compound; symmetry; system; method; remark; result
SnGe3Se3Te; Cm; -; PET-OMat-S (machine-learned potential); -; min. optical phonon freq. at Γ (imag. as negative) 52.92 cm⁻¹
tetragonal FeIr3; P4/mmm; Bi substituting for Ir (site 2 of 2), 1-in-24 replacement; GGA-PBEsol; -; energy of substitution 2.26 eV
Cd₄Zn₃S₅Te₂; #160; neutral Te on the Zn site (Te_Zn) (site 2 of 3), 42-atom simulation cell, with respect to the elemental phases; GGA-PBEsol; -; energy of formation 2.50 eV
Ti₃NbC₂N₂; #6; neutral Nb on the Ti site (Nb_Ti) (site 2 of 4), 32-site supercell; r²SCAN; -; DOS within ~0.4 eV of E_F 0.346 states/eV per atom
pyrite-type palladium pernitride; -; substitutional vanadium on the Pd site, 1-in-16 replacement; r²SCAN; doubtful; energy of substitution -1.44 eV
Cu₆Al(112̄0) surface; #166; 6.5 Å thick film; HSE; -; E_vac − E_F 4.23 eV
SrCa₂In₄O₉; #155; -; N12; -; cell volume per atom 13.8 Å³/atom
KCuH₂(110) surface; #12; 16.6 Å thick film; PBEsol+D3(BJ); -; ionization potential (IP) 3.14 eV
ThIrAl(101̄0) surface; #189; 18.5 Å thick film; r2SCAN+D3(BJ); -; theoretical VBM–CBM gap 0.00 eV
WNi2; P6/mmm; (10-10) surface, 14.0 Å film; PBEsol+SOC; -; DOS within ~0.2 eV of E_F 0.841 states/eV per atom
Sr₂Zn₄InAl₃; #115; neutral native Sr interstitial (Srᵢ), 30-site supercell; r²SCAN; -; DOS within ~0.4 eV of E_F 0.355 states/eV per atom
InGaSeTe; #186; atomically thin sheet, 2-layer-thick film; r2SCAN+rVV10; doubtful; ionization potential (IP) 5.93 eV
Cs2Al2P2S; C2/m; (010) surface, 9.9 Å film; HISS+SOC; -; theoretical minimum direct energy gap 2.616 eV
TiCo₃; -; (0001)-oriented film, ~8 Å thick, outermost Ti replaced by Pt; GGA-PBEsol; doubtful; "DOS within ~0.2 eV of E_F 1.098 states/eV per atom; degree of spin polarisation around E_F -55.37 %; maximum local spin moment 1.552 μB"
AgBSe₂; -; neutral Se monovacancy (V_Se) (4-fold site) in a sheet, 32-site supercell; GGA-PBEsol; doubtful: a reported test of magnetic order or of stability may not show what is said of it; maximum atomic displacement in the host lattice 1.177 Å
KNa2P; -; (110) film, about 8 Å thick (on the ordered crystal's own axes), with Ag for the outermost Na; GGA-PBEsol; -; "average nearest-neighbour interatomic distance 2.934 Å; distance between the outermost atomic planes 6.273 Å; distance from a substituent to the closest unsubstituted atom of the slab 2.868 Å"